DFT results

SrCaB4C4 (P4/nbm) was studied in HSE06, where its mass per unit volume equals 3.244 g/cm^3, its mean NN distance equals 1.786 angstrom, its lattice parameter a equals 5.361 angstrom and its c-axis lattice parameter equals 7.798 angstrom.

ZrSi5C6 (P-4m2) was studied in r2SCAN, where its mass per unit volume equals 3.733 g/cm^3, its mean NN distance equals 1.920 angstrom, its lattice parameter a equals 3.152 angstrom, its c-axis lattice parameter equals 13.59 angstrom and its average distance from the Zr site to its 4 nearest neighbors equals 2.141 angstrom.

Within PBEsol, InAg6Sb (I4/mmm) is found to have a mass per unit volume of 9.902 g/cm^3, a mean NN distance of 2.856 angstrom, a lattice parameter a of 5.002 angstrom, a c-axis lattice parameter of 11.85 angstrom and an average distance from the Ag site to its 10 nearest neighbors of 2.908 angstrom.

Within PBEsol, Mg4NiRhPt2Sb4 (I222) is found to have a mass per unit volume of 8.072 g/cm^3, a mean NN distance of 2.671 angstrom, a lattice parameter a of 6.102 angstrom, a unit-cell parameter b of 6.188 angstrom, a c-axis lattice parameter of 12.38 angstrom and an average distance from the Pt site to its 12 nearest neighbors of 2.861 angstrom.

GaAlBi2ScN5 (Cm) was studied in r2SCAN, where its mass per unit volume equals 7.054 g/cm^3, its mean NN distance equals 2.024 angstrom, its lattice parameter a equals 11.78 angstrom, its unit-cell parameter b equals 3.339 angstrom, its c-axis lattice parameter equals 8.701 angstrom and its conventional unit cell angle β equals 119.9 degrees.

Within PBEsol, rock-salt RbCl (Fm-3m) is found to have a mass per unit volume of 2.867 g/cm^3, a mean NN distance of 3.272 angstrom, a lattice parameter a of 6.543 angstrom and an average distance from the Rb site to its 6 nearest neighbors of 3.272 angstrom. As measured, it has a density of 2.76 g/cm³ (NaCl type) and a = 6.571 Å (NaCl structure, x-ray diffraction).

Within HSE06, BiLaKCsS4 (P2/m) is found to have a mass per unit volume of 4.442 g/cm^3, a mean NN distance of 3.004 angstrom, a lattice parameter a of 7.344 angstrom, a unit-cell parameter b of 4.238 angstrom, a c-axis lattice parameter of 8.163 angstrom and a conventional unit cell angle β of 107.5 degrees.

Zr2Cr2AlC3 (P63/mmc) was studied in PBEsol, where its mass per unit volume equals 5.895 g/cm^3, its mean NN distance equals 2.188 angstrom, its lattice parameter a equals 3.141 angstrom, its c-axis lattice parameter equals 23.05 angstrom and its average distance from the Zr site to its 6 nearest neighbors equals 2.314 angstrom.

Within PBEsol, Ni9GdMg2 (R-3m) is found to have a mass per unit volume of 7.885 g/cm^3, a mean NN distance of 2.475 angstrom, a lattice parameter a of 4.789 angstrom, a c-axis lattice parameter of 23.35 angstrom and an average distance from the Gd site to its 20 nearest neighbors of 3.027 angstrom.

CoMn3Ta2 (R-3m) was studied in r2SCAN, where its mass per unit volume equals 12.74 g/cm^3, its mean NN distance equals 2.490 angstrom, its lattice parameter a equals 4.672 angstrom, its c-axis lattice parameter equals 12.11 angstrom and its average distance from the Ta site to its 16 nearest neighbors equals 2.824 angstrom.

Within PBEsol, Ag3Pt4 (I4/mmm) is found to have a mass per unit volume of 16.76 g/cm^3, a mean NN distance of 2.763 angstrom, a lattice parameter a of 2.763 angstrom, a c-axis lattice parameter of 28.65 angstrom and an average distance from the Pt site to its 12 nearest neighbors of 2.792 angstrom.

Within PBEsol, BiSnAu6 (Pmm2) is found to have a mass per unit volume of 15.90 g/cm^3, a mean NN distance of 2.868 angstrom, a lattice parameter a of 4.557 angstrom, a unit-cell parameter b of 5.877 angstrom, a c-axis lattice parameter of 5.886 angstrom and an average distance from the Sn site to its 12 nearest neighbors of 3.104 angstrom.

Within r2SCAN, Cd2GeSiP4 (I-4) is found to have a mass per unit volume of 4.272 g/cm^3, a mean NN distance of 2.342 angstrom, a lattice parameter a of 5.728 angstrom, a c-axis lattice parameter of 10.65 angstrom and an average distance from the Cd site to its 4 nearest neighbors of 2.568 angstrom.

Within r2SCAN, InTlPd4Hf4Sb2 (I-4) is found to have a mass per unit volume of 11.15 g/cm^3, a mean NN distance of 2.724 angstrom, a lattice parameter a of 6.318 angstrom, a c-axis lattice parameter of 12.70 angstrom and an average distance from the Pd site to its 8 nearest neighbors of 2.741 angstrom.

Within r2SCAN, CdAg2GeSeTe3 (P1) (remark: doubtful: a label or description may not fit the structure that was computed) is found to have a mass per unit volume of 5.837 g/cm^3 and a mean NN distance of 2.586 angstrom.

TaNbNi (P4/nmm) was studied in r2SCAN, where its mass per unit volume equals 11.89 g/cm^3, its mean NN distance equals 2.667 angstrom, its lattice parameter a equals 3.210 angstrom, its c-axis lattice parameter equals 9.009 angstrom and its average distance from the Ni site to its 14 nearest neighbors equals 2.817 angstrom.

CoRh3 (Pm-3m) (uniaxial strain ∥ [110]: -1.5%) was studied in PBEsol, where its mass per unit volume equals 11.93 g/cm^3, its mean NN distance equals 2.593 angstrom, its d_min(Rh–first shell) equals 2.593 angstrom, its maximum distance from Rh to its first-shell neighbors equals 2.634 angstrom and its average transverse strain equals 0.374 %.

GeO2 (germanium dioxide) (I41/amd) was studied in HSE06, where its mass per unit volume equals 5.618 g/cm^3, its mean NN distance equals 1.867 angstrom, its lattice parameter a equals 3.698 angstrom, its c-axis lattice parameter equals 9.044 angstrom and its minimum distance from Ge to any other atom equals 1.867 angstrom. In experiments on GeO2 (tetragonal, P42/mnm), the density is 6.239 g/cm³ (298 K).

Al3PdMn2 (P4/mmm) (spins antiparallel between neighbouring (100) planes) was studied in PBEsol, where its mass per unit volume equals 6.344 g/cm^3 and its mean NN distance equals 2.550 angstrom.

Na2BeSnP2 (P3m1) was studied in PBEsol, where its mass per unit volume equals 3.107 g/cm^3, its mean NN distance equals 2.567 angstrom, its lattice parameter a equals 3.744 angstrom, its c-axis lattice parameter equals 10.38 angstrom and its average distance from the Sn site to its 3 nearest neighbors equals 2.552 angstrom.

Nb6AgAu3 (Amm2) was studied in r2SCAN, where its mass per unit volume equals 11.80 g/cm^3, its mean NN distance equals 2.831 angstrom, its lattice parameter a equals 4.792 angstrom, its unit-cell parameter b equals 4.793 angstrom, its c-axis lattice parameter equals 15.39 angstrom and its average distance from the Au site to its 14 nearest neighbors equals 3.037 angstrom.

Within HSE06, ZnCd2Mg2S5 (P1) (P1 site ordering, fraction of unlike pairs = 50%) is found to have a mass per unit volume of 3.579 g/cm^3, a mean NN distance of 2.427 angstrom, a lattice parameter a of 6.962 angstrom, a unit-cell parameter b of 8.079 angstrom and a c-axis lattice parameter of 9.015 angstrom.

Within r2SCAN, Ga2CuPSe2 (I-4m2) is found to have a mass per unit volume of 5.096 g/cm^3, a mean NN distance of 2.380 angstrom, a lattice parameter a of 3.898 angstrom, a c-axis lattice parameter of 16.81 angstrom and an average distance from the Cu site to its 4 nearest neighbors of 2.394 angstrom.

Within HSE06, Ba2AsBr (R-3m) is found to have a mass per unit volume of 4.572 g/cm^3, a mean NN distance of 3.320 angstrom, a lattice parameter a of 4.775 angstrom and an average distance from the As site to its 6 nearest neighbors of 3.242 angstrom.

Within r2SCAN, Zr3NbSb2As2 (P-6m2) is found to have a mass per unit volume of 7.242 g/cm^3, a mean NN distance of 2.723 angstrom, a lattice parameter a of 3.920 angstrom, a c-axis lattice parameter of 26.19 angstrom and an average distance from the Nb site to its 6 nearest neighbors of 2.743 angstrom.

Within r2SCAN, Mn4Hg2S5Se (P3m1) is found to have a mass per unit volume of 4.936 g/cm^3, a mean NN distance of 2.476 angstrom, a lattice parameter a of 4.102 angstrom, a c-axis lattice parameter of 19.86 angstrom and an average distance from the Mn site to its 4 nearest neighbors of 2.461 angstrom.

ReU3O12 (Im-3m) ((110)-plane biaxial strain: +2.25%) was studied in PBEsol, where its mass per unit volume equals 6.675 g/cm^3, its mean NN distance equals 1.969 angstrom, its d_min(Re–first shell) equals 1.845 angstrom and its strain component in the direction normal to (110) equals -2.275 %.

Nb3RuC2N2 (P3m1) was studied in r2SCAN, where its mass per unit volume equals 8.193 g/cm^3, its mean NN distance equals 2.165 angstrom, its lattice parameter a equals 2.979 angstrom, its c-axis lattice parameter equals 11.39 angstrom and its average distance from the Ru site to its 6 nearest neighbors equals 2.217 angstrom.

Mn2B2Ga (Cmmm) was studied in PBEsol, where its mass per unit volume equals 7.483 g/cm^3, its mean NN distance equals 1.995 angstrom, its lattice parameter a equals 2.888 angstrom, its unit-cell parameter b equals 11.02 angstrom, its c-axis lattice parameter equals 2.807 angstrom and its average distance from the Ga site to its 2 nearest neighbors equals 2.278 angstrom.

Within r2SCAN, Sn8Fe (P-62m) is found to have a mass per unit volume of 7.395 g/cm^3, a mean NN distance of 2.839 angstrom, a lattice parameter a of 7.997 angstrom, a c-axis lattice parameter of 4.077 angstrom and an average distance from the Fe site to its 9 nearest neighbors of 2.745 angstrom.

Li3Zr2Hf (I4/mmm) was studied in r2SCAN, where its mass per unit volume equals 5.662 g/cm^3, its mean NN distance equals 2.883 angstrom, its lattice parameter a equals 4.714 angstrom, its c-axis lattice parameter equals 20.15 angstrom and its average distance from the Li site to its 8 nearest neighbors equals 2.894 angstrom.

In4RhIr (P4/mmm) was studied in r2SCAN, where its mass per unit volume equals 9.811 g/cm^3, its mean NN distance equals 2.745 angstrom, its lattice parameter a equals 4.488 angstrom, its c-axis lattice parameter equals 6.338 angstrom and its average distance from the In site to its 4 nearest neighbors equals 2.747 angstrom.